Computed values

Task: estimate the r2SCAN+rVV10 result for Hf0.5Zr0.5O2, tetragonal, S.G. P42/nmc, cation sites 12.5% Gd and 12.5% Nb (stress-free, one quasi-random Hf12Zr12Gd4Nb4O64 cell) (remark: this method missed its lab check).
Answer: ΔE vs. Pca2_1 -16.7 meV per formula unit

Task: estimate the r²SCAN result for a Ga atom (bonded to 4 O; 3.90 Å from the defect) at interstitial H (charge +1; as a hydroxyl; nearest metals Zn at 2.5 Å, Zn at 2.5 Å, In at 2.7 Å, Zn at 2.7 Å and In at 3.0 Å) in amorphous oxide with a metal composition of In:Ga:Zn = 2:1:3 (remark: not checked against measurements; a learned potential made the glass; without the cell's charged background, about 0.2 eV higher per unit of positive charge; with the core hole its sign may differ).
Answer: initial-state Ga 1s core-level shift (CLS) from the mean Ga binding energy in the defect-free film 0.09 eV and defect-induced initial-state shift in the Ga 1s binding energy of the same atom 0.00 eV

Q: What does ωB97M-V/SMD//B3LYP-D4 give for the aqueous cleavage of the Si-O bond of Si(OH)-O at a corner of the cube Si8O12, whose other corners bear H (a cluster model of SiO2) by HF (3 further explicit waters, etchant at 1 mol/L, associative path) (remark: this method missed its lab check)?
A: The Gibbs free energy of the reactant complex relative to the separated reactants at 25 °C is 21.0 kJ mol⁻¹, the ΔG of the adduct intermediate with respect to the separate reactants at 25 °C is 17.3 kJ mol⁻¹, the relative Gibbs energy of TS2 (Si-O cleavage and H transfer, 25 °C, separated reactants = 0) is 59.9 kJ mol⁻¹ and the G_rel of the product complex (25 °C, reference: infinitely separated reactants) is 12.2 kJ mol⁻¹.

Q: What does r2SCAN+rVV10 give for tricarbonyl(trimethylenemethane)ruthenium adsorbed on a full inhibitor layer of butanethiol (bound by BuSH → C4H9S* + ½ H2; 5.6 per nm²), less one molecule per cell, on clean (100)-oriented TiN surface (1.78 nm² cell) (remark: the reference layer relaxed to a lower form)?
A: The closest approach of the molecule's O to any inhibitor H atom is 2.49 Å, the precursor Ru height relative to the top of the undisturbed layer (highest heavy atom) is 2.3 Å and the net molecular charge in the adsorbed state (Bader partitioning) is -0.01 e.

Q: What does HSE give for the Al vacancy in theta-aluminum oxide in C2/m (charge -1, spin 1, on the Al site with 4 O at a mean 1.77 Å, about C2h symmetry, nucleus: O with 4 Al at 1.80 to 2.05 Å, 2.62 Å from the atom with the most spin, mean of 4 alike)?
A: The net p-electron spin within the atom's projector augmented-wave sphere is 0.026 electrons.

Task: estimate the r2SCAN-D4//ωB97X-D3(BJ) result for the gas-phase ligand exchange BBr3 + AlCl3 → BBr2Cl + AlBrCl2 (remark: not checked against measurements).
Answer: TS enthalpy at 298 K relative to separated reactants (singlet pathway, step 2 of 2) -29.1 kJ mol⁻¹

Task: estimate the HISS result for Si_i point defect near the SiO2-on-Si3N4 interface (6.6 Å into the amorphous Si3N4 from interface 2, bonded to 4 N at charge +4, bonded to 1 H + 2 N + 1 Si at charge -2, Fermi level at the VBM of amorphous Si3N4, against Si) (remark: one site in one model; includes a wider rearrangement of the stack; the defect moves or rebonds away from this site; not converged with the cell's size; not checked against measurements).
Answer: E_form(q = +4) -7.26 eV and E_form(q = -2) 7.83 eV

Q: What does transition-state theory on r2SCAN+rVV10 give for the reaction Mo(CO)6 → Mo(CO)5* + CO* at a full inhibitor layer of butanethiol (bound by BuSH → C4H9S* + ½ H2; 5.9 per nm²), less one molecule per cell, on bare Mo(110) surface (1.54 nm² cell, gas at 10 Pa) (remark: not checked against measurements; a higher saddle may lie on the way; from a constrained structure, not a true saddle; the inhibitors move aside, over an unknown barrier; the product can fall back, so it assumes a further step that takes 1 s; with estimated vibrations)?
A: The log₁₀ of the net reaction rate per surface site (s⁻¹) at 150 °C, side reactions ignored is 4.2, the log₁₀ of the net reaction rate per surface site (s⁻¹) at 250 °C, side reactions ignored is 1.3 and the log₁₀ of the net reaction rate per surface site (s⁻¹) at 350 °C, side reactions ignored is -1.3.